Calculated properties

| formula | case | theory | remark | E − E_ref (ref.: bulk monoclinic P21/c with isolated H2O at 0 K) [meV per cation] |
|---|---|---|---|---|
| vacuum-separated HfO2 (-111) slab containing 5 cation layers and constructed from the monoclinic structure (space group P21/c) | H2O adsorbed on both faces, 2 per 44 Å² on each | r²SCAN on r²SCAN+rVV10 geometries | not checked against measurements | 60.1 |